transition-state theory on optB88-vdW//r2SCAN+rVV10 predicts that the reaction [C6H6N]* + GaMe3 → Me* + [C6H6N]GaMe2 (GaMe3 = trimethylgallium) at a full inhibitor layer of aniline (bound by aniline + OH* → C6H6N* + H2O; 4.2 per nm²), less one molecule per cell, on amorphous HfO₂ with 6.7×10¹⁴ OH/cm² (supercell area 1.19 nm², p_gas = 10 Pa) (remark: not checked against measurements; from a constrained structure, not a true saddle; one patch of a glass that a learned potential made; the products lie above the transition state; with estimated vibrations) has a log10(net TOF / s⁻¹) at 150 °C, without competing reactions of -8.5, a log10(net TOF / s⁻¹) at 250 °C, without competing reactions of -7.5 and a log10(net TOF / s⁻¹) at 350 °C, without competing reactions of -6.8.
transition-state theory on rev-vdW-DF2//r2SCAN+rVV10 gives the reaction [C6H6N]* + ZnEt2 → Et* + [C6H6N]ZnEt (ZnEt2 = diethylzinc) at a full inhibitor layer of aniline (bound by aniline → C6H6N* + ½ H2; 4.5 per nm²) on bare TiN(100) (1.78 nm² cell, gas at 10 Pa) (remark: not checked against measurements; from a constrained structure, not a true saddle; with estimated vibrations) a log10(net TOF / s⁻¹) at 150 °C, without competing reactions of -22.2, a log10(net TOF / s⁻¹) at 250 °C, without competing reactions of -17.9 and a log10(net TOF / s⁻¹) at 350 °C, without competing reactions of -14.9.
transition-state theory on optB88-vdW//r2SCAN+rVV10 predicts that the reaction O-H* + Cu(hfac)2 → O-Cu(hfac)* + Hhfac (Cu(hfac)2 = bis(hexafluoroacetylacetonato)copper) on methylated amorphous SiO₂ with 2.8 × 10¹⁴ Si-CH₃/cm² and 1.4 × 10¹⁴ OH/cm² (SiOCH model) (supercell area 2.90 nm², p_gas = 10 Pa) (remark: r2SCAN+rVV10 missed its lab check on sticking probabilities; one patch of a glass that a learned potential made; the slab may have a lower form) has a log10(net TOF / s⁻¹) at 150 °C, without competing reactions of -2.3, a log10(net TOF / s⁻¹) at 250 °C, without competing reactions of -0.8, a log10(net TOF / s⁻¹) at 350 °C, without competing reactions of -1.1 and a log10(net TOF / s⁻¹) at 450 °C, without competing reactions of -1.2.
transition-state theory on rev-vdW-DF2//r2SCAN+rVV10 gives the reaction [C3H4F3S]* + HfCl4 → Cl* + [C3H4F3S]HfCl3 at a full inhibitor layer of CF3C2H4SH (bound by CF3C2H4SH → C3H4SF3* + ½ H2; 6.1 per nm²) on W (110), bare (supercell area 1.48 nm², p_gas = 10 Pa) (remark: not checked against measurements; a structure isn't fully relaxed; from a constrained structure, not a true saddle; the final products' energy is unknown; with estimated vibrations) a log10(net TOF / s⁻¹) at 150 °C, without competing reactions of -57.7, a log10(net TOF / s⁻¹) at 250 °C, without competing reactions of -47.0 and a log10(net TOF / s⁻¹) at 350 °C, without competing reactions of -39.6.
transition-state theory on r2SCAN+rVV10 gives the reaction Ru(EtCp)2 → Ru(EtCp)* + EtCp* (Ru(EtCp)2 = bis(ethylcyclopentadienyl)ruthenium) at a full inhibitor layer of 1,2,4-triazole (bound by triazole → C2H2N3* + ½ H2; 5.4 per nm²) on bare Cu(111) (1.48 nm² cell, gas at 10 Pa) (remark: not checked against measurements; a lower path may exist; from a constrained structure, not a true saddle; the final products' energy is unknown; the inhibitors move aside, over an unknown barrier; with estimated vibrations) a log10(net TOF / s⁻¹) at 150 °C, without competing reactions of -58.4, a log10(net TOF / s⁻¹) at 250 °C, without competing reactions of -47.3 and a log10(net TOF / s⁻¹) at 350 °C, without competing reactions of -39.8.